Simulation summary

r²SCAN gives LaNi<sub>2</sub>Zn<sub>10</sub> (space group Fmmm) a compression modulus of 97 GPa.
r²SCAN predicts that ScZr2AlC (space group P4/mmm) has a compression modulus of 131 GPa.
r²SCAN gives CaTa<sub>2</sub>O<sub>6</sub> (space group P-31m) a compression modulus of 115 GPa.
r²SCAN gives TiRuAl<sub>2</sub> (space group F-43m) a compression modulus of 174 GPa.
r²SCAN predicts that YMnSi2 (space group Cmcm) has a compression modulus of 121 GPa.
r²SCAN gives ScPdIn<sub>2</sub> (space group Cmcm) a compression modulus of 97 GPa.
r²SCAN+rVV10 gives La<sub>4</sub>N (space group Pm-3m) a compression modulus of 47 GPa.
r²SCAN gives NiPt3Al2 (space group Cmmm) a compression modulus of 223 GPa.
r²SCAN+U gives Ba3Cr2MoO9 (space group P63/mmc) a compression modulus of 140 GPa.
r²SCAN+U predicts that Ti<sub>15</sub>NbO<sub>32</sub> (space group P-4m2) has a compression modulus of 195 GPa.
r²SCAN+U gives NiV(BO3)2 (space group P-1) a compression modulus of 185 GPa.
r²SCAN gives Ti2NbC2 (space group C2/c) a compression modulus of 194 GPa.